DFT-r2SCAN predicts that Si-on-Hf substitution near the interface between an orthorhombic Hf0.5Zr0.5O2(100) overlayer and amorphous SiO2 (interface 1, 4.5 Å deep in orthorhombic Hf0.5Zr0.5O2, O coordination 7) (remark: one site in one model; the same calculation in HSE06 missed its lab check) has a transition level above valence band of orthorhombic Hf0.5Zr0.5O2 (0/-2) of 4.17 eV.